First-principles data

Dy₂O₂Se in P-3m1, No. 164 by r2SCAN meta-GGA -> density of states within about 0.2 eV of the Fermi energy 1.851 states/eV per atom, spin polarization near the Fermi level -100 %, maximum site-projected spin moment 4.797 μB [experimental value: ordered moment 9 μB (for Dy, 1.5 K)]
TaSe₂ in Fmm2, No. 42, (010) plane strained biaxially by +2% by r2SCAN-L -> density of states within about 0.2 eV of the Fermi energy 0.859 states/eV per atom, mean magnitude of the group velocity on the Fermi surface 2.419 10⁵ m/s
B2 PdIn, (110) in-plane biaxial strain of +3.6%, no out-of-plane cell relaxation by optB86b-vdW -> density of states within about 0.2 eV of the Fermi energy 0.399 states/eV per atom, mean magnitude of the group velocity on the Fermi surface 8.933 10⁵ m/s, E_strained − E_unstrained 32.73 meV atom⁻¹, direction-averaged in-plane stress σ_ip (positive for tension) 7.455 GPa
V₂MoGe₂ in P4/mbm, No. 127, (110) plane strained biaxially by +2% by r2SCAN+SOC -> density of states within about 0.2 eV of the Fermi energy 0.814 states/eV per atom
ZrSeTe in P3m1, No. 156, (0001) plane strained biaxially by +2.4% by r2SCAN+rVV10 -> density of states within about 0.2 eV of the Fermi energy 0.172 states/eV per atom, E_strained − E_unstrained 8.780 meV atom⁻¹, direction-averaged in-plane stress σ_ip (positive for tension) 2.217 GPa
Mn₂FeCo in Imm2, No. 44 by r2SCAN meta-GGA -> density of states within about 0.2 eV of the Fermi energy 0.434 states/eV per atom, mean magnitude of the group velocity on the Fermi surface 4.375 10⁵ m/s, spin polarization near the Fermi level -32.00 %, maximum site-projected spin moment 3.681 μB
Au₄Ge in I4/m, No. 87 by HISS+SOC -> density of states within about 0.2 eV of the Fermi energy 0.244 states/eV per atom
Ta₅Mn₄Ir in P4/mmm, No. 123, +1.2% [110] uniaxial strain by r2SCAN meta-GGA (remark: doubtful: the average over energy may be far from the value at the Fermi level itself, and can even change the other way) -> density of states within about 0.2 eV of the Fermi energy 0.579 states/eV per atom
BaSrTiRuO6 in F-43m by r2SCAN+D3(BJ) -> density of states within about 0.2 eV of the Fermi energy 0.212 states/eV per atom, spin polarization near the Fermi level -100 %, maximum site-projected spin moment 1.244 μB
Ca₂Pd₂GaSn₃ in Cm, No. 8 by DFT (PBEsol) -> density of states within about 0.2 eV of the Fermi energy 0.368 states/eV per atom
Zr6PdGa in Pm-3 by DFT (PBEsol) -> density of states within about 0.2 eV of the Fermi energy 1.082 states/eV per atom
HfTiGe in P-62m, +2% uniaxial strain along [11-20], other dimensions held by r2SCAN meta-GGA -> density of states within about 0.2 eV of the Fermi energy 0.462 states/eV per atom, E_strained − E_unstrained 5.394 meV atom⁻¹, uniaxial stress (+ tensile, − compressive) 5.047 GPa
TiV₃C₃ in R3m, No. 160, (0001) plane strained biaxially by +3% by GAM -> density of states within about 0.2 eV of the Fermi energy 0.725 states/eV per atom, E_strained − E_unstrained 18.25 meV atom⁻¹, direction-averaged in-plane stress σ_ip (positive for tension) 9.930 GPa
Zr₅Si₂C₃ in R-3m, No. 166, same cell size and shape as Zr₅Ga₂C₃ by r2SCAN meta-GGA (remark: doubtful) -> density of states within about 0.2 eV of the Fermi energy 0.295 states/eV per atom
Zr₈V in I4/mmm, No. 139 by HSE06 hybrid DFT (remark: not the ground state; doubtful) -> density of states within about 0.2 eV of the Fermi energy 1.151 states/eV per atom
Pb₂CdNSb in P4/mmm, No. 123 by vdW-DF-C09 -> density of states within about 0.2 eV of the Fermi energy 0.311 states/eV per atom
YCoC in P4₂/mmc, No. 131 by DFT (PBEsol) -> density of states within about 0.2 eV of the Fermi energy 0.741 states/eV per atom, spin polarization near the Fermi level -29.48 %, Voigt–Reuss–Hill shear modulus 63.28 GPa, isotropic Young's modulus in the Voigt–Reuss–Hill (VRH) scheme 166.6 GPa, elastic constant C11 372.1 GPa, elastic constant C12 50.69 GPa
Ta3Rh in Cmcm by DFT-LDA -> density of states within about 0.2 eV of the Fermi energy 0.805 states/eV per atom
Hf3Pt in Pm-3n by r2SCAN-L -> density of states within about 0.2 eV of the Fermi energy 1.114 states/eV per atom
ZrAg₂Ga in Fm-3m, No. 225 by r2SCAN meta-GGA -> density of states within about 0.2 eV of the Fermi energy 0.319 states/eV per atom, mean magnitude of the group velocity on the Fermi surface 7.386 10⁵ m/s, elastic constant C11 118.3 GPa, elastic constant C12 122.2 GPa, elastic constant C44 48.46 GPa
Zr₂FeSi₂ in C2/m, No. 12, -1% [001] uniaxial strain by DFT-LDA -> density of states within about 0.2 eV of the Fermi energy 0.553 states/eV per atom
NiRuF₆ in P312, No. 149, -3% [1-100] uniaxial strain by AM05 -> density of states within about 0.2 eV of the Fermi energy 0.588 states/eV per atom, spin polarization near the Fermi level -99.41 %, maximum site-projected spin moment 1.641 μB
MnPt₂Li in Fm-3m, No. 225 by PBEsol+SOC (remark: not the ground state) -> density of states within about 0.2 eV of the Fermi energy 0.397 states/eV per atom, maximum site-projected spin moment 3.466 μB, magnitude of the largest atomic orbital magnetic moment 0.040 μB
YGa₃ in Pm-3m, No. 221 by DFT (PBEsol) -> density of states within about 0.2 eV of the Fermi energy 0.396 states/eV per atom, mean magnitude of the group velocity on the Fermi surface 7.784 10⁵ m/s